Computed values

We ran r²SCAN+U on NiK₂F₅ (No. 19) and found that its lowest optical vibration at Γ in either order is 50 cm⁻¹ and its spin-phonon shift at Γ is 0 cm⁻¹.

When a (101̄1) slab of Al₂CaSb₂ (No. 166) is calculated with r²SCAN+rVV10, the work function is 3.77 eV.